r²SCAN run on Na2Sr2Ti4VSi2O16(PO4) in Pc finished: total magnetic moment per atom = 0.00 μ_B/atom